BI2 adsorbed on Cu(111) by RPBE//rev-vdW-DF2 (remark: the same calculation in rev-vdW-DF2 missed its lab check; some starts fell apart, so it may be short-lived) => formation energy relative to HI(g), BH$_{3}$(g) and H$_{2}$(g) -1.14 eV
amorphous 3:1:2 indium-gallium-zinc oxide, Ga atom (neighbours O at 1.83, 1.84, 1.88 and 1.96 Å; nearest metal Zn at 2.91 Å; 2.88 Å from the defect) at interstitial H (charge +1; as a hydroxyl; nearest metals In at 2.6 Å, In at 2.7 Å, Ga at 2.9 Å, In at 3.0 Å and Ga at 3.1 Å) by HSE06 on r²SCAN geometries (remark: such values missed their lab check; a learned potential made the glass; the sign means little, as η is near 1) => gallium-71 quadrupolar coupling C_Q -25.0 MHz, quadrupole asymmetry parameter η 0.94
gaseous SbH2Ph, name: dihydrido(phenyl)antimony by PBE0-D3(BJ)//ωB97X-D3(BJ) (remark: not checked against measurements) => vertical ionization energy 8.89 eV, adiabatic IE 8.21 eV
HCHO adsorbed on the Ru(0001) surface by rev-vdW-DF2 (remark: this method missed its lab check) => adsorption energy E$_{ads}$ (negative = bound) -1.39 eV, formation energy relative to CH$_{4}$(g), H$_{2}$O(g) and H$_{2}$(g) 0.94 eV
amorphous SiO$_{2}$ surface model (OH coverage = 4.1 nm⁻²), gain peak (mostly the O-H stretch of hydrogen-bonded OH bonded to Si) in the infrared difference spectrum (after less before, reacting groups only, field normal to the surface, 20 cm-1 line width) of the step O-H* + HfCl4 → O-HfCl3* + HCl, 1.5 nm² supercell by r²SCAN+rVV10 (remark: not checked against measurements; one small patch, and a learned potential made the glass; the product may have lower forms) => infrared intensity per cell of a single line as high as the gain peak 13 km/mol
monoclinic ZrO2 in P21/c, Cr on Zr's site by HSE06 (remark: this method missed its lab check on levels) => spectral width of the emission at room temperature (e⁻ capture, initial q = 0) 0.77 eV
N on O's site in amorphous In-Ga-Zn oxide (In:Ga:Zn = 2:3:1), at an O site originally bonded to Ga at 1.81 Å, Ga at 1.87 Å, In at 2.25 Å, Fermi level at the conduction band minimum, against ½N2 and ½O2 by DD-PBE0 (remark: a learned potential made the glass; not checked against measurements, and a related check on crystals missed; one site in one model) => defect formation energy, q = +1 6.15 eV, defect formation energy, q = -1 2.93 eV
homogeneous gas-phase protolytic reaction between In(CH$_{3}$)$_{3}$ and HCl producing In(CH$_{3}$)$_{2}$Cl and CH$_{4}$ by transition-state theory with Eckart tunneling on PBE0-D3(BJ)//ωB97X-D3(BJ) (remark: the same calculation in ωB97M-V missed its lab check on rates) => log₁₀ of the second-order rate constant (cm³ molecule⁻¹ s⁻¹) in the infinite-pressure limit at 100 °C -13.6, log₁₀ of the second-order rate constant (cm³ molecule⁻¹ s⁻¹) in the infinite-pressure limit at 200 °C -13.6, log₁₀ of the second-order rate constant (cm³ molecule⁻¹ s⁻¹) in the infinite-pressure limit at 300 °C -13.5, log₁₀ of the second-order rate constant (cm³ molecule⁻¹ s⁻¹) in the infinite-pressure limit at 400 °C -13.5
gaseous N2H, name: diazenyl radical by B2GP-PLYP-D3(BJ)//ωB97X-D3(BJ) (remark: the neutral has a lower form) => adiabatic IE 8.22 eV
gas-phase reaction Ti(C5Me5)I3 → Ti(C5Me5)I2 + I by a collision-limit estimate on PBE0-D3(BJ) (remark: not checked against measurements; the functionals disagree widely) => upper-limit estimate of log10(k$_{∞}$ / s⁻¹) at T = 200 °C -6.5, upper-limit estimate of log10(k$_{∞}$ / s⁻¹) at T = 300 °C -2.3, upper-limit estimate of log10(k$_{∞}$ / s⁻¹) at T = 400 °C 0.6
ZrO$_{2}$ (polar orthorhombic Pca2₁) doped with Cr on 18.8% of the cation sublattice and charge-balanced by vacancies on 4.69% of O sites, stress-free, Zr$_{26}$Cr$_{6}$O$_{61}$ SQS supercell, one configuration by r²SCAN (remark: not checked against measurements; the polar phase is strongly distorted) => B$_{VRH}$ 164 GPa, Hill average of the shear modulus, μ$_{H}$ 75 GPa
gaseous CuHF, name: fluorohydridocopper by ωB97X-D3(BJ) => Hirshfeld charge q(Cu) 0.66 e, Hirshfeld charge q(H) -0.19 e, Hirshfeld charge q(F) -0.47 e, spin population (Hirshfeld) of the copper atom 0.89, spin population (Hirshfeld) of the hydrogen atom 0.09, spin population (Hirshfeld) of the fluorine atom 0.03